Calculated properties

[PBEsol] PbCaSr2Se4 (P2/m), point defect Bi(Pb), 1 of 4 replaced: substitution energy = 1.62 eV
[PBEsol] Zn2Au2Pd5 (C2/m), (010) face, t_film = 4.0 Å: DOS within ~0.2 eV of EF = 0.629 states/eV per atom
[HSE06] CdK2CsF5 (Immm): a-axis lattice constant = 4.400 Å, cell length b = 6.500 Å, length of lattice vector c = 12.58 Å, density = 3.864 g/cm³, average nearest-neighbor distance = 2.424 Å, minimum nearest-neighbour distance = 2.200 Å
[HSE06] GaTiZr2C (Cmcm): average volume per atom = 16.6 A^3/atom
[r²SCAN+SOC] ZrTi3Ge2 (I4mm), (100) surface, 5.6 Å film (remark: doubtful: it includes the strain energy of another functional's geometry): surface energy γ = 2.12 J/m²
[r²SCAN+rVV10] FeMnSi (P3m1) (remark: not the ground state; doubtful): largest local magnetic moment (spin contribution) = 2.664 μB
[N12] InScN2 (P3m1), (11-20) face, t_film = 8.9 Å (remark: doubtful: it includes the strain energy of another functional's geometry): surface energy γ = 1.41 J/m²
[MACE-MPA-0 (machine-learned potential)] AlB2N2P (I-4m2): formation energy from the elements = -0.62 eV atom⁻¹
[LDA] YCaO2Cl (C2/m) (remark: doubtful: it includes the strain energy of another functional's geometry): formation energy from the elements = -3.39 eV atom⁻¹
[PBEsol] Co8AlB3 (P422): formation energy from the elements = -0.17 eV atom⁻¹
[HSE06] Ca2Pd2Au3 (C2/m), (001) surface, 6.4 Å film: calculated E_gap = 0.00 eV
[HSE12] InZnScY (F-43m), point defect V(In)^0, periodic cell with 32 atoms: DOS within ~0.4 eV of EF = 0.516 states/eV per atom